Computed values

Calculations on the S_{O}–Cuᵢ pair in monoclinic HfO₂ (space group P2₁/c) (charge +2, spin 1/2, on the O site with 3 Hf at a mean 2.08 Å, about C1 symmetry) with HSE06 yield a net spin on all the Cu atoms of 0.56 electrons, a net spin on all the Hf atoms of -0.01 electrons, a net spin on all the O atoms of 0.31 electrons and a net spin on all the S atoms of 0.13 electrons.
Calculations on the F_{O}–Sn_{Si} pair in alpha-quartz O₂Si (net spin 0 μB at charge +1 and 1 μB at charge 0, in a metastable form at charge +1) with HSE06 + one-dimensional multiphonon theory (remark: it has rearranged away from the named sites; other routes probably dominate; such values missed their lab check badly, and real capture can be far faster) yield a direct multiphonon capture cross-section at 300 K (electron capture at charge +1) of 5.5e-20 cm², a direct multiphonon capture cross-section at 150 K (electron capture at charge +1) of 3.1e-20 cm², a direct multiphonon capture cross-section at 450 K (electron capture at charge +1) of 1.3e-19 cm², a direct multiphonon capture coefficient at 300 K (electron capture at charge +1) of 9.2e-13 cm³/s and an activation energy of the capture cross-section near 300 K (electron capture at charge +1) of 0.04 eV.
With RPBE on r2SCAN+rVV10 geometries, we obtain for V adatom on a free-standing 1T-PtS₂ monolayer with a nearest-neighbour S divacancy across the layer, one vacancy in the top and one in the bottom face (remark: the same calculation in r2SCAN+rVV10 missed its lab check; may not be converged; the empty opening is metastable) an energy relative to the free atom (at the transition state for passing through) of -3.71 eV.
With r2SCAN molecular dynamics, we obtain for the recoil ejection of H from the surface of (110)-oriented Si slab with one Si-H bond per top atom, to which 3.2 HF per nm² is then added (kick along the outward normal to the H atom, which has 1 H-Si bond to the surface and lies 0.03 Å below the highest atom, 1.25 nm² cell at 0 K, one trajectory after a recoil of 4.369 eV) a greatest force pulling the H back of 2.86 eV/Å, a rise of the H at the greatest force of 0.80 Å, an angle of its flight from the normal (as the H comes clear) of 46 degrees, a kinetic energy of its lateral motion (as the H comes clear) of 0.23 eV, a kinetic energy of the slab (as the H comes clear) of 0.06 eV and a largest displacement in the slab (as the H comes clear) of 0.18 Å.
Calculations on a Cl atom (in Cl4Nb; bonded to Nb, and to Rh of the surface; one of 3 alike) of reacted NbCl5 (split into Cl4Nb (on Rh) and Cl (on Rh)) on pristine rhodium (111) substrate (coverage 1.01 per nm²) with PBEsol ΔSCF on r2SCAN+rVV10 geometries (remark: not checked against measurements; other products may be lower) yield a core-level Cl 2p3/2 binding-energy shift (relative to Cl bonded to Nb in gaseous NbCl5, a mean over 5 such atoms, after adding the adsorbate-free surface's work function) of -2.02 eV.
Calculations on an In atom (neighbours O at 2.08, 2.09, 2.17, 2.20, 2.25 and 2.42 Å; nearest metal In at 3.07 Å; 2.6 Å from the defect) at interstitial H (charge +1; as a hydroxyl; nearest metals In at 2.5 Å, In at 2.6 Å, In at 2.7 Å, In at 2.8 Å and In at 2.9 Å) in amorphous In2O3 with r2SCAN (remark: such values missed their lab check, which had only other elements; a learned potential made the glass) yield a quadrupole coupling C_Q of ¹¹⁵In of 268 MHz and a field-gradient asymmetry η of 0.82.
Calculations on an O atom (of a hydroxyl; neighbours Ga at 1.87 Å (which has 4 O), Ga at 1.98 Å (5 O); H at 0.983 Å; 0.98 Å from the defect) at interstitial H (charge +1; as a hydroxyl; nearest metals Ga at 2.4 Å, Ga at 2.5 Å, Ga at 2.8 Å, Ga at 3.0 Å and Ga at 3.1 Å) in amorphous Ga2O3 (1 eV broadening, energy scale calibrated to ZnO's measured peak) with LAK with a full core hole on r2SCAN geometries (remark: such values missed their lab check; a learned potential made the glass; includes a lasting rearrangement of the glass) yield an onset of the O K-edge absorption (where the cross-section reaches 0.25 Mb) of 533.87 eV, a centroid of the O K-edge absorption (over 528 to 548 eV) of 539.85 eV, a peak energy of the O K-edge absorption (1st of 2 peaks) of 538.4 eV and a peak energy of the O K-edge absorption (2nd of 2 peaks) of 540.6 eV.
With rev-vdW-DF2, we obtain for the AbA/CaC/AcA/CaC polytype of 4-layer MoSe₂ (sites lettered from the bottom, anions in capitals) (remark: not checked against measurements; sensitive to the choice of valence shells) an interlayer binding energy (per interface) of 22.86 meV/Å².